Crystal, Space group, Method, Compression modulus [GPa]
Ca3Pt2Zn2P4, P-3m1, r²SCAN, 90